Calculations on Zn replacing Pd (Zn(Pd)) (12-fold site) in Pd5InSb (space group #123) (substituted fraction x = 1/20) with r2SCAN yield a cell parameter a of 4.073 Å, a c of 7.308 Å, a mean distance between the dopant and its 12 nearest neighbours of 2.827 Å and a volume change per atom of 0.211 %.
Calculations on Na replacing Sn (Na(Sn)) in Sn6SiO8 (space group #119) (substituted fraction x = 1/12) with PBEsol yield a substitution energy E_sub of -0.21 eV.
Calculations on TiV3 (space group #225) with HSE06 yield a near-Fermi-level density of states (DOS, window half-width ≈ 0.4 eV) of 1.325 states/eV per atom.
With LDA, we obtain for a neutral Ga vacancy (site 1 of 3) in Ga3Al3P4As2 (space group P3m1) (48-atom cell, from the pure elements) (remark: doubtful: it includes the strain energy of another functional's geometry) a formation enthalpy of 4.38 eV.